Computed values

Compound; Symmetry; System; Method; Remark; Formation energy [eV/atom]
AgAuCu4Ga2Te8; Imm2; -; BEEF-vdW; doubtful: it includes the strain energy of another functional's geometry; -0.1
SnSe3; P21/m; -; rev-vdW-DF2; doubtful: it includes the strain energy of another functional's geometry; -0.2
ordered Sc0.25In0.5Al0.25N; Pm, no. 6; -; PET-MAD-S 1.6 (machine-learned potential); -; -0.9
BiSb5SeTe8; Cm; sheet, 1 layer; DFT-LDA; doubtful: it includes the strain energy of another functional's geometry; -0.1